Computed values

## PtYP [P-6m2]
vdW-DF3-opt1 results
ΔE_f: -1.41 eV/atom

## SnNi2La2SiC2 [P4mm]
PET-OMat-S (machine-learned potential) results
ΔE_f: -0.29 eV/atom